| crystal | space group | system | method | remark | result |
|---|---|---|---|---|---|
| pentamolybdenum trisilicide | I4/mcm | interstitial C atom | PBEsol + defect scattering theory | not checked against measurements | direction-averaged residual resistivity per atomic percent in the dilute limit 33.9 μΩ cm per at.% |
| InGaZnO4 | P2/m | N on O's site next to Zn on Ga's site, Ga and Zn ordered in rows, charge +3, spin 1/2, on the O site with 1 Ga and 3 In at a mean 2.15 Å, about C1 symmetry, nucleus: Zn with 4 O at 1.94 to 2.19 Å, 3.01 Å from the atom with the most spin | HSE06 | - | ⁶⁷Zn electric quadrupole coupling e²qQ/h 28.1 MHz; asymmetry parameter of the electric-field-gradient (EFG) tensor 0.31; Voronoi spin population of the atom 0.013 electrons; net s-electron spin within the atom's projector augmented-wave sphere 0.003 electrons; l = 1 component of the spin population in the atom's PAW sphere 0.006 electrons; Nd↑ − Nd↓ in the atom's PAW sphere 0.003 electrons |